Simulation summary

Task: estimate the HISS result for a Nb(Hf)-Si(Hf) pair in monoclinic HfO2 (P21/c) (M_tot = 0 μ_B at q = +1, M_tot = 1 μ_B at q = 0) (remark: such values missed their lab check).
Answer: vertical emission energy for radiative electron capture at charge state +1 1.09 eV and vertical photoionization energy for electron emission from charge state 0 3.13 eV

Q: What does r²SCAN+rVV10 give for a shorted capacitor of tetragonal (P4mm) PbTiO3 (001) between Cr(001) electrodes (16 cation planes thick, ending in TiO2 below and PbO above, bcc Cr strained to fit the film, abrupt single-domain model, polarized toward the top interface, planes counted from the interface that the polarization points away from) (remark: not checked against measurements)?
A: The out-of-plane polar displacement of cations relative to anions in cation layer 13 is 0.32 Å, the out-of-plane polar displacement of cations relative to anions in cation layer 14 is 0.38 Å, the out-of-plane polar displacement of cations relative to anions in cation layer 15 is 0.35 Å and the out-of-plane polar displacement of cations relative to anions in cation layer 16 is 0.02 Å.